NaF (P63/mmc), (11-20) surface; r2SCAN; IP: 6.87 eV
MgWO3 (P-1, triclinic); HSE06 with spin-orbit coupling; ΔEg (smallest vertical gap minus band gap, HSE06 with SOC): 0.07 eV; Eg(HSE06) − Eg(HSE06+SOC): -0.04 eV